First-principles data

compound	symmetry	case	theory	computed E_g [eV]
Hg3SnSe2Te2	No. 123	at the lattice parameters of Pb3SnSe2Te2	AM05	0.00